First-principles data

Task: estimate the HSE result for MgYPd (Pnma) (remark: doubtful: it includes the strain energy of another functional's geometry).
Answer: formation energy -0.79 eV per atom